DFT results

RPBE run on rhombohedral AuNbCGe (R3m) finished: theoretical E_g = 0.0 eV
MS2 run on monoclinic WTi2SnS8 (C2/m), +1% uniaxial strain along [001] finished: density of electronic states g(E) within roughly 0.4 eV on either side of the Fermi level = 0.366 states/eV per atom